DFT results

SiBr3Cl(ads) on TiSi2(021) (C49 structure, Si termination, a < c < b) / r²SCAN+rVV10//rev-vdW-DF2 (remark: the same calculation in rev-vdW-DF2 missed its lab check on binding energies) / harmonic free energy of adsorption at 10 Pa (200 °C): 0.87 eV / harmonic free energy of adsorption at 10 Pa (300 °C): 1.12 eV / harmonic free energy of adsorption at 10 Pa (400 °C): 1.38 eV
adsorbed SiF2 on Ru(0001) / RPBE//rev-vdW-DF2 (remark: the same calculation in rev-vdW-DF2 missed its lab check on binding energies) / harmonic free energy of adsorption at 10 Pa (200 °C): -0.98 eV / harmonic free energy of adsorption at 10 Pa (300 °C): -0.73 eV / harmonic free energy of adsorption at 10 Pa (400 °C): -0.49 eV
CO/MoSi2(110) (tetragonal phase, Mo/Si-terminated) / RPBE//rev-vdW-DF2 (remark: the same calculation in rev-vdW-DF2 missed its lab check on binding energies) / harmonic free energy of adsorption at 10 Pa (200 °C): -0.48 eV / harmonic free energy of adsorption at 10 Pa (300 °C): -0.26 eV / harmonic free energy of adsorption at 10 Pa (400 °C): -0.03 eV
adsorption system BH2OC(CH3)(CHC(CH3)(O)) on molybdenum (111) / RPBE//rev-vdW-DF2 (remark: the same calculation in rev-vdW-DF2 missed its lab check on binding energies) / harmonic free energy of adsorption at 10 Pa (200 °C): 0.16 eV / harmonic free energy of adsorption at 10 Pa (300 °C): 0.46 eV / harmonic free energy of adsorption at 10 Pa (400 °C): 0.76 eV
CH3CHCH2 adsorbed on Si-terminated MnP-type RhSi(011) (axes b < a < c) / r²SCAN+rVV10//rev-vdW-DF2 (remark: the same calculation in rev-vdW-DF2 missed its lab check on binding energies) / harmonic free energy of adsorption at 10 Pa (200 °C): 0.26 eV / harmonic free energy of adsorption at 10 Pa (300 °C): 0.53 eV / harmonic free energy of adsorption at 10 Pa (400 °C): 0.80 eV
adsorbed H2O on Rh(111) / rev-vdW-DF2 (remark: this method missed its lab check on binding energies) / harmonic free energy of adsorption at 10 Pa (200 °C): 0.54 eV / harmonic free energy of adsorption at 10 Pa (300 °C): 0.75 eV / harmonic free energy of adsorption at 10 Pa (400 °C): 0.95 eV
adsorbed CH2NH on Ir(111) / optB88-vdW//rev-vdW-DF2 (remark: the same calculation in rev-vdW-DF2 missed its lab check on binding energies) / harmonic free energy of adsorption at 10 Pa (200 °C): -0.42 eV / harmonic free energy of adsorption at 10 Pa (300 °C): -0.14 eV / harmonic free energy of adsorption at 10 Pa (400 °C): 0.14 eV
NiCp2 adsorbed on Ni/Si-terminated NiSi(111) / rev-vdW-DF2 (remark: this method missed its lab check on binding energies) / harmonic free energy of adsorption at 10 Pa (200 °C): -0.43 eV / harmonic free energy of adsorption at 10 Pa (300 °C): -0.13 eV / harmonic free energy of adsorption at 10 Pa (400 °C): 0.17 eV
HCHO on Al/Ir-terminated IrAl(110) / RPBE//rev-vdW-DF2 (remark: the same calculation in rev-vdW-DF2 missed its lab check on binding energies) / harmonic free energy of adsorption at 10 Pa (200 °C): 0.77 eV / harmonic free energy of adsorption at 10 Pa (300 °C): 1.03 eV / harmonic free energy of adsorption at 10 Pa (400 °C): 1.30 eV
atomic I adsorbed on Al-terminated θ-CuAl2(001) / rev-vdW-DF2 (remark: this method missed its lab check on binding energies) / harmonic free energy of adsorption at 10 Pa (200 °C): -1.87 eV / harmonic free energy of adsorption at 10 Pa (300 °C): -1.66 eV / harmonic free energy of adsorption at 10 Pa (400 °C): -1.46 eV
PF3 adspecies on the Al termination of RuAl(100) / r²SCAN+rVV10//rev-vdW-DF2 (remark: the same calculation in rev-vdW-DF2 missed its lab check on binding energies; an adsorbate has partly split; some starts fell apart, so it may be short-lived) / harmonic free energy of adsorption at 10 Pa (200 °C): -0.47 eV / harmonic free energy of adsorption at 10 Pa (300 °C): -0.24 eV / harmonic free energy of adsorption at 10 Pa (400 °C): -0.01 eV
PH3 adsorbed on Al/Rh-terminated RhAl(110) / rev-vdW-DF2 (remark: this method missed its lab check on binding energies) / harmonic free energy of adsorption at 10 Pa (200 °C): -0.42 eV / harmonic free energy of adsorption at 10 Pa (300 °C): -0.19 eV / harmonic free energy of adsorption at 10 Pa (400 °C): 0.03 eV
Al(N(CH3)2)2(CH3O) adsorbed on Al-terminated Al3Ta(110) / RPBE//rev-vdW-DF2 (remark: the same calculation in rev-vdW-DF2 missed its lab check on binding energies) / harmonic free energy of adsorption at 10 Pa (200 °C): 0.02 eV / harmonic free energy of adsorption at 10 Pa (300 °C): 0.37 eV / harmonic free energy of adsorption at 10 Pa (400 °C): 0.72 eV
Si-terminated PtSi(011) slab (axes b < a < c) carrying adsorbed SiI3CH3 / r²SCAN+rVV10//rev-vdW-DF2 (remark: the same calculation in rev-vdW-DF2 missed its lab check on binding energies) / harmonic free energy of adsorption at 10 Pa (200 °C): 0.60 eV / harmonic free energy of adsorption at 10 Pa (300 °C): 0.87 eV / harmonic free energy of adsorption at 10 Pa (400 °C): 1.13 eV
C2H6 on Al/Ni-terminated NiAl(110) / r²SCAN+rVV10//rev-vdW-DF2 (remark: the same calculation in rev-vdW-DF2 missed its lab check on binding energies) / harmonic free energy of adsorption at 10 Pa (200 °C): 0.73 eV / harmonic free energy of adsorption at 10 Pa (300 °C): 0.92 eV / harmonic free energy of adsorption at 10 Pa (400 °C): 1.09 eV
SiH2I2 adsorbed on Si-terminated NiSi2(111) / r²SCAN+rVV10//rev-vdW-DF2 (remark: the same calculation in rev-vdW-DF2 missed its lab check on binding energies) / harmonic free energy of adsorption at 10 Pa (200 °C): 0.75 eV / harmonic free energy of adsorption at 10 Pa (300 °C): 1.00 eV / harmonic free energy of adsorption at 10 Pa (400 °C): 1.25 eV
adsorbed WOI3 on W(110) / rev-vdW-DF2 (remark: this method missed its lab check on binding energies; some starts fell apart, so it may be short-lived) / harmonic free energy of adsorption at 10 Pa (200 °C): -4.66 eV / harmonic free energy of adsorption at 10 Pa (300 °C): -4.35 eV / harmonic free energy of adsorption at 10 Pa (400 °C): -4.03 eV
Al-terminated Al3Ti(110) with an adsorbed Br atom / r²SCAN+rVV10//rev-vdW-DF2 (remark: the same calculation in rev-vdW-DF2 missed its lab check on binding energies) / harmonic free energy of adsorption at 10 Pa (200 °C): -2.31 eV / harmonic free energy of adsorption at 10 Pa (300 °C): -2.11 eV / harmonic free energy of adsorption at 10 Pa (400 °C): -1.91 eV
BH2Cl adsorbed on Ni(111) / optB88-vdW//rev-vdW-DF2 (remark: the same calculation in rev-vdW-DF2 missed its lab check on binding energies) / harmonic free energy of adsorption at 10 Pa (200 °C): -0.51 eV / harmonic free energy of adsorption at 10 Pa (300 °C): -0.25 eV / harmonic free energy of adsorption at 10 Pa (400 °C): 0.00 eV
MoO2Cl adspecies on the Si termination of Mo3Si(110) / RPBE//rev-vdW-DF2 (remark: the same calculation in rev-vdW-DF2 missed its lab check on binding energies) / harmonic free energy of adsorption at 10 Pa (200 °C): -1.44 eV / harmonic free energy of adsorption at 10 Pa (300 °C): -1.14 eV / harmonic free energy of adsorption at 10 Pa (400 °C): -0.84 eV
C2H2 adsorbed on Co/Si-terminated CoSi(100) / rev-vdW-DF2 (remark: this method missed its lab check on binding energies) / harmonic free energy of adsorption at 10 Pa (200 °C): -0.78 eV / harmonic free energy of adsorption at 10 Pa (300 °C): -0.51 eV / harmonic free energy of adsorption at 10 Pa (400 °C): -0.25 eV
MoCl5 adspecies on the Si termination of Mo5Si3(110) / optB88-vdW//rev-vdW-DF2 (remark: the same calculation in rev-vdW-DF2 missed its lab check on binding energies) / harmonic free energy of adsorption at 10 Pa (200 °C): -2.22 eV / harmonic free energy of adsorption at 10 Pa (300 °C): -1.91 eV / harmonic free energy of adsorption at 10 Pa (400 °C): -1.61 eV
ring species cyclo[CH2CH2CH2CH2CH2CH2CH2CH2] adsorbed on Si-terminated IrSi(011), axes ordered b < a < c / rev-vdW-DF2 (remark: this method missed its lab check on binding energies) / harmonic free energy of adsorption at 10 Pa (200 °C): 0.58 eV / harmonic free energy of adsorption at 10 Pa (300 °C): 0.82 eV / harmonic free energy of adsorption at 10 Pa (400 °C): 1.06 eV
WCl3 on Si-terminated tetragonal WSi2(112) / optB88-vdW//rev-vdW-DF2 (remark: the same calculation in rev-vdW-DF2 missed its lab check on binding energies) / harmonic free energy of adsorption at 10 Pa (200 °C): -3.69 eV / harmonic free energy of adsorption at 10 Pa (300 °C): -3.41 eV / harmonic free energy of adsorption at 10 Pa (400 °C): -3.12 eV
adsorbed cyclo[C(CH2CH3)(SiI3)CHCHCHCH] on the Si-terminated CoSi2(111) surface / rev-vdW-DF2 (remark: this method missed its lab check on binding energies) / harmonic free energy of adsorption at 10 Pa (200 °C): 0.66 eV / harmonic free energy of adsorption at 10 Pa (300 °C): 0.96 eV / harmonic free energy of adsorption at 10 Pa (400 °C): 1.24 eV
SiFI3 adspecies on the Si termination of NbSi2(10-12) / r²SCAN+rVV10//rev-vdW-DF2 (remark: the same calculation in rev-vdW-DF2 missed its lab check on binding energies) / harmonic free energy of adsorption at 10 Pa (200 °C): 0.62 eV / harmonic free energy of adsorption at 10 Pa (300 °C): 0.88 eV / harmonic free energy of adsorption at 10 Pa (400 °C): 1.15 eV
AlH(N(CH3)2)2 adsorbed on Al-terminated γ-TiAl(110) / r²SCAN+rVV10//rev-vdW-DF2 (remark: the same calculation in rev-vdW-DF2 missed its lab check on binding energies; the slab's lower magnetic state isn't used) / harmonic free energy of adsorption at 10 Pa (200 °C): -1.58 eV / harmonic free energy of adsorption at 10 Pa (300 °C): -1.27 eV / harmonic free energy of adsorption at 10 Pa (400 °C): -0.95 eV
adsorbed CO2 on Co(0001) / r²SCAN+rVV10//rev-vdW-DF2 (remark: the same calculation in rev-vdW-DF2 missed its lab check on binding energies) / harmonic free energy of adsorption at 10 Pa (200 °C): 0.72 eV / harmonic free energy of adsorption at 10 Pa (300 °C): 0.90 eV / harmonic free energy of adsorption at 10 Pa (400 °C): 1.09 eV
CH3CCH adsorbed at the Ru/Si-terminated (110) face of CsCl-type RuSi / r²SCAN+rVV10//rev-vdW-DF2 (remark: the same calculation in rev-vdW-DF2 missed its lab check on binding energies) / harmonic free energy of adsorption at 10 Pa (200 °C): -0.56 eV / harmonic free energy of adsorption at 10 Pa (300 °C): -0.29 eV / harmonic free energy of adsorption at 10 Pa (400 °C): -0.02 eV
(CH3)3CNH2(ads) on nitrogen-terminated ε-TaN(10-11) / r²SCAN+rVV10//rev-vdW-DF2 (remark: the same calculation in rev-vdW-DF2 missed its lab check on binding energies) / harmonic free energy of adsorption at 10 Pa (200 °C): -0.82 eV / harmonic free energy of adsorption at 10 Pa (300 °C): -0.55 eV / harmonic free energy of adsorption at 10 Pa (400 °C): -0.29 eV